{"formula": "AgCu2Sn", "sg": "P2_1/m, no. 11", "xc": "LDA", "shortest distance between two atoms [Å]": 2.528}
{"formula": "FeB-type YNi", "case": "(010)-oriented surface, 4.1 Å slab", "xc": "PBEsol", "surface energy [J/m²]": 1.38}
{"formula": "ordered HfSi0.5Ge0.5O4", "sg": "Immm, no. 71", "xc": "PBEsol", "mean electron effective mass [electron masses]": 0.40}
{"formula": "zinc-blende SiGe", "sg": "F-43m", "case": "C substituting for Si, 1 in 16", "xc": "HSE06@PBE", "theoretical widest gap near the Fermi level [eV]": 0.872, "theoretical gap between filled and empty levels [eV]": 0.872, "expt.": "Si0.5Ge0.5 (alloy, amorphous): optical gap = 1.45 eV (film, hydrogenated a-Si,Ge:H, about 50 at.% Ge, glow discharge, Tauc plot)"}
{"formula": "Th2Al", "sg": "I4/mcm", "case": "(101) surface, 11.2 Å film", "xc": "r2SCAN+SOC", "remark": "doubtful: it includes the strain energy of another functional's geometry", "surface energy [J/m²]": 1.34}
{"formula": "Cs3Rb3Cl3IBr2", "sg": "Cmm2", "xc": "PBEsol", "formation energy [eV per atom]": -1.88}
{"formula": "WCo", "sg": "P-6m2, no. 187", "case": "(11-20)-oriented surface, 4.0 Å slab", "xc": "PBE", "surface energy [J/m²]": 2.67}
{"formula": "TeSe11", "sg": "C2, no. 5", "xc": "PBE+D3(BJ)", "formation energy [eV per atom]": 0.00}
{"formula": "Fe2PdNi", "sg": "P4/mmm, no. 123", "xc": "PBEsol", "density of states within about 0.4 eV of the Fermi level [states/eV per atom]": 0.751, "spin polarisation near the Fermi level [%]": -43.61, "largest spin moment on one atom [μB]": 2.745}
{"formula": "TaCu", "sg": "R-3m", "case": "(11-20) surface, 9.7 Å film", "xc": "PET-MAD-S 1.6 (machine-learned potential)", "surface energy [J/m²]": 1.98}
{"formula": "ordered Sn0.25Ge0.75Te", "sg": "Cm, no. 8", "case": "(010)-oriented surface, 10.6 Å slab", "xc": "HSE06", "theoretical smallest direct gap [eV]": 0.852}
{"formula": "InTe", "sg": "C2/m, no. 12", "case": "(110)-oriented surface, 8.3 Å slab", "xc": "PBE", "electron affinity [eV]": 4.72}
{"formula": "ordered Si0.5Ge0.375Sn0.125", "sg": "P3m1, no. 156", "xc": "r2SCAN", "density of states within about 0.4 eV of the Fermi level [states/eV per atom]": 0.056}
{"formula": "TiMoSe4", "sg": "P-6m2, no. 187", "case": "As_{Se} (next to 3 Mo), 25% As-doped", "xc": "PBE+D3(BJ)", "lattice constant a [Å]": 3.378, "lattice constant c [Å]": 12.15, "mean distance from the doped site to its 3 nearest neighbours [Å]": 2.530, "change in volume per atom [%]": -1.415}
{"formula": "Li2GeO3", "sg": "Cmc2_1, no. 36", "case": "(110)-oriented surface, 9.5 Å slab", "xc": "PBE", "electron affinity [eV]": 2.40}
{"formula": "ordered Si0.75Ge0.25O2", "sg": "P-4m2, no. 115", "xc": "PBE", "formation energy [eV per atom]": -2.47}